DFT results

formula; theory; nearest-neighbour Al–Al spacing (minimum) [Å]
Σ37 (743)[-111] symmetric tilt grain boundary in fcc Al; r²SCAN; 2.54